PBEsol+D3(BJ) gives Ga3Se2S in P3m1 (-1.5% biaxial strain in the (0001) plane) a direction-averaged hole mass mh (harmonic mean) of 0.271 m0, a strain energy of 4.396 meV atom⁻¹ and a mean biaxial stress (tension positive) of -2.024 GPa.

PBEsol+DMFT gives hexagonal SrNiO3 in P63/mmc, No. 194 (ε_biax = +0.8% in the (11-20) plane) a largest persistent d-electron local moment in the paramagnet of 0.000 μB and a largest instantaneous d-shell moment m_inst of 1.177 μB.

LDA gives VMnCoPt in Pmmm, No. 47 a magnetization M of 0.28 μB/atom.

PBEsol gives FeCo3Zn4 in P4/mmm, No. 123 (ε_biax = -1.5% in the (001) plane) a near-Fermi-level density of states (DOS, window half-width ≈ 0.2 eV) of 1.325 states/eV per atom, a spin polarization ratio near the Fermi energy of -75.23 %, a max. atomic spin moment ms of 2.349 μB, a strain energy of 2.439 meV atom⁻¹ and a mean biaxial stress (tension positive) of -2.502 GPa.